First-principles data

At the rev-vdW-DF2//r2SCAN+rVV10 level, the etch step (*O)SiF3 + HF(g) → *OH + SiF4(g) (HF breaking the last Si-O back bond; once the site has reacted with 1 HF) on α-quartz SiO₂(0001) with 9.7 OH per nm², all in geminal Si(OH)2 pairs (1.44 nm² surface cell) (remark: r2SCAN+rVV10 missed its lab check on barriers; a higher saddle may lie on the way) shows an intrinsic barrier from the adsorbed state of 1.48 eV, a transition-state energy relative to the separated reactants of 1.00 eV and an E_TS − E_products(ads) of 1.54 eV. According to RPBE//r2SCAN+rVV10, the reaction Si4H10(g) → Si2H5* + Si2H5* (dissociative adsorption) at two bonded surface atoms (bare Si and bare Si) on otherwise hydrogen-covered silicon (110) surface (1.25 nm² surface cell) (remark: r2SCAN+rVV10 missed its lab check on barriers; a lower path may exist; crowded by its periodic images) has a forward reaction barrier from the adsorbed state of 0.56 eV, a transition-state energy relative to the separated reactants of 0.94 eV, a barrier for the reverse reaction of 2.14 eV and a max(E_j − E_i) over all states i and later states j of the reaction path of 0.94 eV. According to rev-vdW-DF2//r2SCAN+rVV10, the reaction HfCl4 → HfCl3* + Cl* (dissociative adsorption) on bare α-Al2O3(0001) (1.37 nm² cell) (remark: r2SCAN+rVV10 missed its lab check on barriers) has a forward reaction barrier from the adsorbed state of 0.31 eV, a transition-state energy relative to the separated reactants of -3.64 eV and a barrier for the reverse reaction of 0.11 eV. According to HSE06-D3(BJ)//r2SCAN+rVV10, the reaction N-H* + SiPh(OMe)3 → N-SiPh(OMe)2* + MeOH (first ligand exchange) on β-Si3N4(0001) with 6.0 NH2 and 6.0 NH per nm² (1.50 nm² cell) (remark: r2SCAN+rVV10 missed its lab check on barriers; a higher saddle may lie on the way) has a forward reaction barrier from the adsorbed state of 1.13 eV, a transition-state energy relative to the separated reactants of 0.30 eV, a barrier for the back reaction of the adsorbed products of 1.11 eV and a ΔE‡_overall, largest rise from any state to a subsequent one, desorption step included of 1.13 eV.